Simulation summary

the step from cyclo[C(C(C)(CH3))CHCHC(CH3)CHCH]* and O* (initial state) to cyclo[C(C(C)(CH3))CHCHC(CH2)CHCH]* and OH* (final state) on the Ru(0001) facet was studied in rev-vdW-DF2 (remark: this method missed its lab check), where its Ea relative to separately adsorbed reactants equals 1.61 eV.

Within optB88-vdW//rev-vdW-DF2, the surface reaction SiH4* + F* ⟶ SiH3* + HF* on the Mo(111) slab (remark: the same calculation in rev-vdW-DF2 missed its lab check; the barrier may be far too high, as the path may not begin at the reactant's lowest pose; probably too high; only an estimate, as no saddle converged) is found to have an Ea relative to separately adsorbed reactants of 0.63 eV.

the surface step SiH4* + Cl* → SiH3* + HCl* on an Rh(111) slab carrying 6.0 preadsorbed Cl atoms per nm² (1.01 nm² surface supercell) was studied in r2SCAN+rVV10//rev-vdW-DF2 (remark: the same calculation in rev-vdW-DF2 missed its lab check on clean surfaces' barriers; a pose with a barely broken bond is lower; an adsorbed state may be short-lived; it may split as it lands; the slab's lower magnetic state isn't used), where its Ea relative to separately adsorbed reactants equals 0.75 eV.